| compound | space group | method | remark | GH [GPa] | isotropic Young's modulus in the Voigt–Reuss–Hill (VRH) scheme [GPa] | Poisson's ratio (Voigt–Reuss–Hill average) | speed of sound (longitudinal, polycrystalline) [km s⁻¹] | polycrystalline transverse sound velocity [km s⁻¹] | Debye temperature derived from elastic moduli [K] |
|---|---|---|---|---|---|---|---|---|---|
| intermetallic Zr3VAu2 | #8 | PET-MAD-S 1.6 (machine-learned potential) | doubtful: it relaxed to a cell whose proportions differ from the given one's by over 8% | 43.26 | 115.2 | 0.332 | 4.092 | 2.052 | 255.2 |